Simulation summary

SiO2(101) (α-cristobalite, single SiOH: 4.9 nm⁻²), surface O atom (bonded to H and Si, and to Zr of the adsorbate; level with the adsorbate-free surface's top heavy atom) beside the adsorbed product of the step O-Zr(NMe2)3* + NH3 → O-Zr(NH2)(NMe2)2* + HNMe2 (earlier: Zr(NMe2)4 binds at O-H and loses NMe2 as HNMe2), areal coverage of 0.61 per square nanometer by PBEsol ΔSCF on r2SCAN+rVV10 geometries (remark: its lab check passed, but had no case like this; the product may have lower forms) → O 1s core ionization energy (relative to the vacuum level of the surface with no adsorbate, calibrated using one experimental peak) 538.84 eV, ΔEB(O 1s) relative to the substrate line 0.90 eV